DFT results

Crystal; Symmetry; Theory; Result
tetragonal GaAg2GeTe4; #82; r2SCAN+rVV10; "C11 56.1 GPa; C12 42.7 GPa; C13 40.0 GPa; C33 52.2 GPa; C44 6.1 GPa; C66 11.8 GPa"
orthorhombic AlLa3S6; #36; HSE06; computed energy gap 3.1 eV
triclinic Rb2In2B2P4O18H2; #2; HSE06; "computed smallest valence-to-conduction band separation at the same k-point 6.29 eV; computed band gap including spin-orbit coupling 6.26 eV"
orthorhombic AcHF4; #63; r2SCAN; "average Bader volume per Ac atom 20.6 Å^3; average Bader volume per H atom 0.9 Å^3; average Bader volume per F atom 16.2 Å^3"
Co2TiO4; Imma; r2SCAN+U; "C11 251 GPa; C12 98.9 GPa; C13 149 GPa; C22 332 GPa; C23 137 GPa; C33 226 GPa"
Zr2VFe3; R-3m; r2SCAN; "G-modulus 71.6 GPa; elastic modulus 180 GPa; transverse contraction ratio 0.25; density 7.22 g/cm3; bulk modulus 121 GPa; universal elastic anisotropy index 0.12"
Zr3IrAu2Zn3; P-62m; r2SCAN; DOS at EF 0.51 per eV per atom
tetragonal TaGeSi; #129; r2SCAN; DOS at EF 0.41 per eV per atom
orthorhombic ZnCa3P; #62; r2SCAN+rVV10; "minimum Ca–P interatomic distance 2.89 angstrom; minimum Ca–Zn interatomic distance 3.03 angstrom"
Ca2LaCu2Al7; R-3m; r2SCAN; "absolute value of eQV_zz/h at the lanthanum nucleus 44.9 MHz; highest ν_NQR(La) 9.62 MHz; Vzz(Cu) -1.01 ×10²¹ V/m²; electric field gradient asymmetry η at the copper nucleus 0.00; absolute value of eQV_zz/h at the copper nucleus 5.38 MHz; highest ν_NQR(Cu) 2.69 MHz"
half-Heusler SnAuTm; -; r2SCAN shifted to the HSE06 gap; "direct absorption coefficient at 589 nm 47 per μm; η_max of an ideal 0.5 μm thick solar cell (direct transitions only) 0.2 %"
orthorhombic VAgSe2; #57; r2SCAN; electron band mass 0.99 m_e
tetragonal TiSmGe; #129; r2SCAN; average interband contribution to Im(ε) in the 800–2500 nm range 18
tetragonal Ag2TlRb2Br7; #139; r2SCAN+rVV10; mean atomic volume 32 Å^3/atom
monoclinic HfCu2TeSe2; #12; r2SCAN+SOC; "VB spin splitting 0.00 meV; spin-splitting coefficient αVB 0.00 eV Å; conduction-band spin splitting 0.00 meV; k-linear conduction-band spin-splitting coefficient 0.00 eV Å"
tetragonal CuCoLa2N; #123; r2SCAN; mean atomic volume 20 Å^3/atom